Calculated properties

According to ωB97M-V//r2SCAN+rVV10, the reaction Ca(C2H5)* + F* + Zn(C2H5)2(g) → Ca(C2H5)2* + ZnF(C2H5)(g) at a top Ca atom (originally bonded to 7 F) on CaF₂(111) (A = 1.52 nm² per surface cell) (remark: not checked against measurements) has a reaction energy of the ligand's uptake of 2.03 eV. At the HSE06-D3(BJ)//r2SCAN+rVV10 level, the reaction Ge(acac)* + Hacac(g) → Ge(acac)2* + H* (on O) at a top Ge atom (originally bonded to 5 O) on uncovered (110) surface of GeO₂ in the rutile structure (A = 1.43 nm² per surface cell) (remark: not checked against measurements; a state may be metastable; sensitive to the slab's thickness) shows a reaction energy of the ligand's uptake of 0.25 eV. At the HSE06-D3(BJ)//r2SCAN+rVV10 level, the reaction Cu(NH3)* + NH3(g) → Cu(NH3)2* at a top Cu atom (originally bonded to 3 Br) on CuBr(110) (1.78 nm² cell) (remark: not checked against measurements; a state is an ion pair, not a neutral adsorbed molecule; the whole slab distorted, so it may not be the real surface) shows a reaction energy of the ligand's uptake of -0.44 eV. At the HSE06-D3(BJ)//r2SCAN+rVV10 level, the reaction HfH3* + F* + SiH4(g) → HfH4* + SiH3F(g) at the added Hf atom (originally bonded to 6 F) on HfF₄(100) plus one HfF₄ unit (A = 1.52 nm² per surface cell) (remark: not checked against measurements) shows a reaction energy of the ligand's uptake of 0.02 eV. At the HSE06-D3(BJ)//r2SCAN+rVV10 level, the reaction Ga(SCH3)* + Cl* + CH3SH(g) → Ga(SCH3)2* + HCl(g) at a top Ga atom (originally bonded to 3 N and 2 Cl) on 3/4-ML Cl-covered GaN(0001) (ML = one Cl per top Ga) (A = 1.05 nm² per surface cell) (remark: not checked against measurements; a state may be metastable; the polar slab has an unscreened field) shows a reaction energy of the ligand's uptake of 0.02 eV. At the RPBE//r2SCAN+rVV10 level, the reaction Zr* + pyridine(g) → Zr(py)* (py = pyridine) at a top Zr atom (originally bonded to 6 F) on non-crystalline ZrF₄ (A = 1.39 nm² per surface cell) (remark: not checked against measurements; one site of one small amorphous model) shows a reaction energy of the ligand's uptake of -0.42 eV. At the r2SCAN+rVV10 level, the reaction Ga(PMe3)* + PMe3(g) → Ga(PMe3)2* at a top Ga atom (originally bonded to 5 F) on non-crystalline GaF₃ (A = 1.39 nm² per surface cell) (remark: not checked against measurements; a state may be metastable; one site of one small amorphous model) shows a reaction energy of the ligand's uptake of -1.87 eV. According to ωB97M-V//r2SCAN+rVV10, the reaction CaCl2(py)* + pyridine(g) → CaCl2(py)2* (py = pyridine) at a top Ca atom (originally bonded to 5 O) on adsorbate-free CaO(100) (A = 1.37 nm² per surface cell) (remark: not checked against measurements; a state may be metastable; crowded by its periodic images) has a reaction energy of the ligand's uptake of -0.13 eV. According to ωB97M-V//r2SCAN+rVV10, the reaction Hf* + F* + iPrOH(g) → Hf(OiPr)* + HF(g) at a top Hf atom (originally bonded to 6 F; already out on the surface, 6.3 Å from its lattice site) on fluorinated monoclinic HfO₂(1̄11) surface at a F coverage of 18.3 nm⁻² (1.31 nm² supercell with the surface rebuilt) (remark: not checked against measurements; a state may be metastable; the surface has many rebuilt forms, and lower ones may exist; the surface is metastable, as it has a lower form) has a reaction energy of the ligand's uptake of 0.23 eV. According to rev-vdW-DF2//r2SCAN+rVV10, the reaction Cu(py)* + pyridine(g) → Cu(py)2* (py = pyridine) at a top Cu atom (originally bonded to 3 I) on CuI(110) (A = 1.52 nm² per surface cell) (remark: not checked against measurements; a state may be metastable; crowded by its periodic images; includes a rearrangement of the surface) has a reaction energy of the ligand's uptake of -0.59 eV. At the r2SCAN+rVV10 level, the reaction In(OiPr)* + F* + iPrOH(g) → In(OiPr)2* + HF(g) at a top In atom (originally bonded to 6 F) on InF₃(011̄2) (A = 1.17 nm² per surface cell) (remark: not checked against measurements; a state may be metastable) shows a reaction energy of the ligand's uptake of 0.26 eV. According to ωB97M-V//r2SCAN+rVV10, the reaction Al* + F* + SiH4(g) → AlH* + SiH3F(g) at a top Al atom (originally bonded to 3 F and 3 O) on surface-fluorinated α-Al₂O₃(0001), 10.2 F nm⁻² (1.37 nm² supercell with the surface rebuilt) (remark: not checked against measurements; a state may be metastable; the surface has many rebuilt forms, and lower ones may exist) has a reaction energy of the ligand's uptake of 0.72 eV. According to HSE06-D3(BJ)//r2SCAN+rVV10, the reaction Zn* + F* + Htfac(g) → Zn(tfac)* + HF(g) (tfac = trifluoroacetylacetonate) at a top Zn atom (originally bonded to 5 F) on ZnF₂(110) (A = 1.65 nm² per surface cell) (remark: not checked against measurements) has a reaction energy of the ligand's uptake of -0.38 eV. At the RPBE//r2SCAN+rVV10 level, the reaction Y(NMe2)2* + F* + HNMe2(g) → Y(NMe2)3* + HF(g) at a top Y atom (originally bonded to 3 O and 3 F) on bixbyite-structure Y₂O₃(111) fluorinated to 3.1 F per nm² (A = 1.94 nm² per surface cell) (remark: not checked against measurements; a state may be metastable) shows a reaction energy of the ligand's uptake of 3.11 eV. According to r2SCAN+rVV10, the reaction SnBr* + F* + SiBr4(g) → SnBr2* + SiFBr3(g) at a top Sn atom (originally bonded to 6 F) on SnF₄(001) (A = 1.65 nm² per surface cell) (remark: not checked against measurements; a state may be metastable) has a reaction energy of the ligand's uptake of 0.07 eV. At the HSE06-D3(BJ)//r2SCAN+rVV10 level, the reaction Sn(OiPr)3* + F* + iPrOH(g) → Sn(OiPr)4* + HF(g) at a top Sn atom (originally bonded to 5 O and 1 F) on rutile-structured SnO₂(110) after surface fluorination to 9.3 F/nm² (A = 1.29 nm² per surface cell) (remark: not checked against measurements; a state may be metastable; crowded by its periodic images; sensitive to the slab's thickness) shows a reaction energy of the ligand's uptake of 0.61 eV. According to r2SCAN+rVV10, the reaction Cu* + Cl* + H2O(g) → Cu(OH)* + HCl(g) at a top Cu atom (originally bonded to 4 Cl) on CuCl2(001) (1.67 nm² cell) (remark: not checked against measurements; a lower magnetic state may exist) has a reaction energy of the ligand's uptake of 0.47 eV. According to ωB97M-V//r2SCAN+rVV10, the reaction Al* + F* + Htfac(g) → Al(tfac)* + HF(g) (tfac = trifluoroacetylacetonate) at a top Al atom (originally bonded to 6 F) on α-AlF₃(011̄2) at its sixfold-coordinated site (A = 1.92 nm² per surface cell) (remark: not checked against measurements) has a reaction energy of the ligand's uptake of -1.49 eV. At the r2SCAN+rVV10 level, the reaction Hf* + F* + HNMe2(g) → Hf(NMe2)* + HF(g) at a top Hf atom (originally bonded to 6 F) on HfF₄(1̄11) (A = 1.78 nm² per surface cell) (remark: not checked against measurements) shows a reaction energy of the ligand's uptake of 0.74 eV. According to RPBE//r2SCAN+rVV10, the reaction Mg* + F* + CF3COOH(g) → Mg(CF3COO)* + HF(g) at a top Mg atom (originally bonded to 5 F) on MgF2(110) (1.58 nm² cell) (remark: not checked against measurements) has a reaction energy of the ligand's uptake of 0.11 eV. According to HSE06-D3(BJ)//r2SCAN+rVV10, the reaction Mn* + dmpe(g) → Mn(dmpe)* (dmpe = 1,2-bis(dimethylphosphino)ethane) at a top Mn atom (originally bonded to 5 Cl) on MnCl₂(101̄4) (A = 1.58 nm² per surface cell) (remark: not checked against measurements) has a reaction energy of the ligand's uptake of -2.21 eV. According to HSE06-D3(BJ)//r2SCAN+rVV10, the reaction GaCl3* + PEt3(g) → GaCl3(PEt3)* at a top Ga atom (originally bonded to 3 O) on bare β-Ga2O3(010) (1.37 nm² cell) (remark: not checked against measurements; a state may be metastable; the surface is metastable, as it has a lower form) has a reaction energy of the ligand's uptake of -1.29 eV. According to RPBE//r2SCAN+rVV10, the reaction Ba* + F* + HCOOH(g) → Ba(HCOO)* + HF(g) at a top Ba atom (originally bonded to 7 F) on BaF₂(111) (A = 1.48 nm² per surface cell) (remark: not checked against measurements) has a reaction energy of the ligand's uptake of 0.51 eV. According to HSE06-D3(BJ)//r2SCAN+rVV10, the reaction PbBr* + F* + SiBr4(g) → PbBr2* + SiFBr3(g) at a top Pb atom (originally bonded to 7 F) on (111)-oriented β-PbF₂ surface (A = 1.35 nm² per surface cell) (remark: not checked against measurements; may include a rearrangement of the surface) has a reaction energy of the ligand's uptake of -1.08 eV.